Calculated properties

* wurtzite AlN with Sc on 33.3% of the cation sites, (0001) film at -2% biaxial strain, one quasi-random Al32Sc16N48 cell, lowest unconstrained path found for polarization reversal in 48 formula units: LDA (remark: not checked against measurements) switching barrier 71.6 meV per formula unit
* ZrO₂ (polar orthorhombic, No. 29) doped with Y and Ta on 6.25% and 6.25% of the cation sites respectively, zero stress, single Zr₂₈Y₂Ta₂O₆₄ SQS, homogeneous polarization switching via the tetragonal phase: PBEsol (remark: not checked against measurements) switching barrier 36.8 meV per formula unit, energy of the reversed state relative to the start, with the dopants left in place -3.4 meV per formula unit, spontaneous polarization (half the charge switched along c) 53.7 μC/cm²